CaRuFeGe2 [I-4m2] by PBEsol -> density 6.713 g/cm³, mean distance to the nearest neighbour 2.547 Å, lattice constant a 4.011 Å, lattice constant c 10.52 Å, mean distance from the Ru site to its 4 nearest neighbours 2.402 Å
Al3In3Sb4As2 [P3m1] by PET-OMat-S (machine-learned potential) -> shear modulus (Hill average) 23.42 GPa, Young's modulus (Hill average) 59.91 GPa, elastic constant C11 78.77 GPa, elastic constant C12 29.78 GPa, elastic constant C13 24.83 GPa, elastic constant C33 90.28 GPa
BaCu2O2 [I41/amd], -3% biaxial strain in the (110) plane by r²SCAN -> mean in-plane stress, positive in tension -3.338 GPa
TaCoSi [Cmcm] by PET-OMat-S (machine-learned potential) -> bulk modulus 227 GPa
Sn2S3Se [P1] by PBEsol+D3 (remark: doubtful: it includes the strain energy of another functional's geometry) -> energy relative to the P-1 order 1.850 meV/atom
Mn2NbB4 [Immm] by rev-vdW-DF2 -> density of states within about 0.2 eV of the Fermi level 0.377 states/eV per atom, spin polarisation near the Fermi level -15.11 %, largest spin moment on one atom 1.900 μB
Ca3Mg2Cu2As4 [P-3m1] by optB88-vdW -> energy of formation -0.95 eV per atom
Mg2CdZnTe4 [Cm] by rVV10 -> mean electron mass 0.10 electron masses
CsAuTe [Cmcm] by r2SCANh -> computed band gap 2.45 eV
TiAu6In [C2/m] by r²SCAN -> density of states within about 0.2 eV of the Fermi level 0.322 states/eV per atom
AuCu [Pm-3m], +2.4% (001) biaxial strain, out-of-plane dimension fixed by r²SCAN -> mean distance to the nearest neighbour 2.705 Å, shortest distance from Au to its first shell of neighbours 2.705 Å, longest distance from Au to its first shell of neighbours 2.705 Å
Ba2MnB2O6 [R-3m] by HSE06 (remark: not the ground state) -> net moment 0.45 μB per atom
IrCo4 [I4/m] by PET-OMat-S (machine-learned potential) (remark: without LO-TO splitting) -> top optical phonon 227 cm⁻¹
NaAgTe [Cmme] by TASK -> hole mass (harmonic mean over directions) 0.868 m_e
Sc2MnZrO6 [R3] by r²SCAN -> energy of formation -3.43 eV per atom
In7P3As3Sb [Imm2], shear strain of +1.12% between the [100] and [001] directions by GFN1-xTB (tight binding) -> energy relative to the unstrained cell -3.528 meV/atom, shear stress 0.121 GPa